Formula & Space group & System & Functional & Remark & IP [eV] & observed \\
\hline
WZnO$_4$(0 0 1) surface & No. 13 & film 5.0 angstroms in thickness & DFT (PBEsol) & - & 7.92 & - \\
Al$_2$GaN$_3$(11$\bar{2}$0) surface & No. 156 & film 4.7 angstroms in thickness & PBE+D3 & - & 5.25 & - \\
Al2SiO5 & Cmcm & (001) surface, 9.1 Å film & DFT (PBEsol) & - & 7.98 & - \\
Zn$_2$MgO$_3$(0 0 1) surface & No. 71 & film 9.0 angstroms in thickness & DFT (PBE) & - & 5.39 & - \\
ordered CrI$_{2.5}$Cl$_{0.5}$ & - & two-dimensional crystal & r2SCAN meta-GGA & doubtful & 6.39 & - \\
ZrO2 & Pca21 & (100) surface, 10.5 Å film & DFT (PBE) & - & 7.27 & - \\
CsCl-type KCl(1 1 0) surface & - & film 16.3 angstroms in thickness & PBE+D4 & - & 5.56 & KCl (phase not stated): ionisation energy = 8.6 eV (valence band below vacuum level, electron absorption) \\
BiSbTe$_3$ & No. 160 & two-dimensional crystal, layer number N = 1 & DFT-LDA & - & 5.31 & - \\